Simulation summary

Q: What does r2SCAN+rVV10 give for Pb(NO3)F (Amm2)?
A: The net magnetization is 0.00 μ_B/atom.

Q: What does DFT-r2SCAN give for BaLaIn2 (Pmma)?
A: The net magnetization is 0.00 μ_B/atom.

Task: estimate the r2SCAN+rVV10 result for K4HfTe3Cl2 (P2_1/m).
Answer: net magnetization 0.00 μ_B/atom

Q: What does DFT-r2SCAN give for Rb4GeSi2Te6 (P1)?
A: The net magnetization is 0.00 μ_B/atom.

Q: What does r2SCAN+U give for Li3CrO2F2 (R-3m)?
A: The net magnetization is 0.00 μ_B/atom.

Task: estimate the DFT-r2SCAN result for LaRu2GeSi (I4mm).
Answer: net magnetization 0.00 μ_B/atom

Q: What does DFT-r2SCAN give for Li6Nd(BO3)3 (P2_1/c) (remark: 4f moments left out)?
A: The net magnetization is 0.00 μ_B/atom.

Q: What does r2SCAN+rVV10 give for CsInSb (P4/nmm)?
A: The net magnetization is 0.00 μ_B/atom.

Task: estimate the r2SCAN+rVV10 result for Cd3SnSe5 (P1).
Answer: net magnetization 0.00 μ_B/atom

Task: estimate the DFT-r2SCAN result for Sr2AgAu (Amm2).
Answer: net magnetization 0.00 μ_B/atom

Task: estimate the DFT-r2SCAN result for Ti2Ta4ZnGe (P4/mmm).
Answer: net magnetization 0.00 μ_B/atom

Task: estimate the DFT-r2SCAN result for SrIrIn5 (P4/mmm).
Answer: net magnetization 0.00 μ_B/atom